DFT results

When the (10-10) surface plane of wurtzite AlN (#186) (8.1 Å film) is calculated with DFT-PBE, the electron affinity is 3.10 eV. In the lab, AlN (P63mc) shows an electron affinity of 1.9 eV. We ran DFT (LDA) on CaFe<sub>2</sub>PAs (#107) and found that its formation energy is -0.89 eV/atom. When Hf3TiO8 (P-43m) is calculated with DFT-HSE06, the theoretical widest gap near the Fermi level is 5.118 eV and the theoretical gap between filled and empty levels is 5.118 eV. When Pb substituting for Ti in NaTiO<sub>2</sub> (#160) (1 in 7) is calculated with r2SCAN+rVV10, the density of states within about 0.4 eV of the Fermi level is 0.333 states/eV per atom. When the (11-20) surface of MgCdZn2O4 (P3m1) (5.0 Å film) is calculated with DFT-PBEsol, the electron affinity is 4.24 eV. When the (110) surface plane of LaB<sub>5</sub>P (#99) (11.9 Å film) is calculated with PET-OMat-S (machine-learned potential) (remark: doubtful: the cells may differ in a second way, such as a distortion that only some of them made, so their differences needn't come from the stated change), the surface energy is 1.23 J/m2. We ran WC on a neutral Al vacancy defect (site 1 of 3) in InAl<sub>3</sub>O<sub>6</sub> (#146) (40-atom cell, from the pure elements) (remark: doubtful: it includes the strain energy of another functional's geometry) and found that its formation energy is 11.85 eV. When wurtzite MgSe is calculated with DFT-PBEsol, the volume is 26.1 Å³/atom. We ran DFT-PBE on Pd substituting for Ag in MgAg2Al (Fm-3m) (1 in 16) and found that its lattice constant a is 6.504 Å, its mean distance from the doped site to its 8 nearest neighbours is 2.749 Å and its change in volume per atom is -0.715 %. We ran DFT-PBE on the (010) surface plane of NbW<sub>2</sub>Mo<sub>3</sub> (#35) (9.0 Å film) and found that its work function is 4.58 eV. We ran DFT-PBE on the (100) surface plane of KMnP (#129) (9.5 Å film) (remark: not the ground state) and found that its theoretical band gap is 0.00 eV. We ran HSE06@PBE on the (100) surface plane of Al<sub>5</sub>P<sub>3</sub>As<sub>2</sub> (#44) (7.9 Å film) and found that its theoretical smallest direct gap is 2.054 eV. When BaSrRuO4 (I4mm) is calculated with DFT-PBE, the lattice constant a is 3.933 Å, the lattice constant c is 13.23 Å, the density is 6.329 g/cm³, the mean distance to the nearest neighbour is 2.180 Å and the mean distance from Ru to its 6 nearest neighbours is 2.011 Å. We ran HSE06@PBE on a neutral Cd-on-Se antisite (site 2 of 2) in Cd4SSe2Te (P3m1) (32-atom cell) and found that its theoretical widest gap near the Fermi level is 0.695 eV and its theoretical gap between filled and empty levels is 0.429 eV. When Sn<sub>2</sub>SiGe<sub>3</sub> (#156) is calculated with MACE-MPA-0 (machine-learned potential), the elastic constant C44 is 20.19 GPa, the Poisson's ratio (Hill average) is 0.326, the Vickers hardness (empirical estimate) is 3.440 GPa, the longitudinal speed of sound in a polycrystal is 4.177 km/s, the transverse speed of sound in a polycrystal is 2.121 km/s and the elastic Debye temperature is 237.7 K. When Si substituting for Sb in a sheet of Sb<sub>2</sub>Te<sub>3</sub> (5.56% Si) is calculated with DFT-PBE, the work function is 4.87 eV. When a neutral Zn vacancy defect (site 2 of 2) in Zn<sub>3</sub>SiGe<sub>2</sub>N<sub>6</sub> (#12) (36-atom cell) is calculated with DFT (LDA), the largest spin moment on one atom is 0.000 μB. We ran DFT (LDA) on YSc<sub>2</sub>Al<sub>2</sub>N<sub>5</sub> (#71) (remark: doubtful: it includes the strain energy of another functional's geometry) and found that its formation energy is -1.98 eV/atom. We ran DFT-r2SCAN on the (11-20) surface plane of MgZn<sub>3</sub>O<sub>4</sub> (#166) (4.6 Å film) (remark: doubtful: it includes the strain energy of another functional's geometry) and found that its surface energy is 2.07 J/m2. When Ge substituting for N (site 2 of 2) in In<sub>3</sub>NP<sub>2</sub> (#6) (1 in 4) is calculated with DFT-r2SCAN, the substitution energy is 0.77 eV. We ran DFT-PBEsol on a neutral N vacancy defect in α-GaN (36-atom cell, Ga-rich) and found that its formation energy is 2.74 eV. We ran DFT-PBEsol on Sn substituting for Ga (site 2 of 2) in GaAlAs<sub>2</sub> (#160) (25% Sn) (remark: doubtful) and found that its net spin moment of the cell is 0.224 μB and its largest spin moment on one atom is 0.037 μB. We ran PBE+D3(BJ) on W substituting for Mo in molybdenite (MoS<sub>2</sub>) (#194) (under +1.5% of biaxial strain in the (0001) plane, 1 in 8) and found that its substitution energy is 0.14 eV. When NbSiC2 (P3m1) is calculated with PET-OMat-S (machine-learned potential) (remark: without LO-TO splitting), the highest zone-center phonon frequency is 769 cm-1.